DFT results

With HSE, we obtain for a complex of one oxygen vacancy and one added hydrogen atom near the boundary between an amorphous Al2O3 film and bixbyite-phase In2O3(001) (0.0 Å past interface 1 into the bixbyite In2O3) (remark: one site in one model; the passivant doesn't stay bonded at the defect; a nearby site is lower; a lower state of another sort isn't counted; not checked against measurements) a binding energy (positive if bound) relative to interstitial H 7.3 Å into the bixbyite In2O3 (Fermi level at the VBM of bixbyite In2O3) of -0.19 eV and a binding energy (positive if bound) relative to interstitial H 7.3 Å into the bixbyite In2O3 (Fermi level at mid-gap of bixbyite In2O3) of -0.19 eV.